Simulation summary

hafnium silicide (Hf₅Si₄) in P3̄1m, trigonal, neutral Hf vacancy (V_Hf) (8-fold site), periodic cell with 54 atoms by PBEsol => electronic DOS in a window of about ±0.4 eV centered on the Fermi energy 0.466 states/eV per atom
TaNbRu₄Rh₂ intermetallic in Pmm2, orthorhombic by HSE06 => electronic DOS in a window of about ±0.4 eV centered on the Fermi energy 0.701 states/eV per atom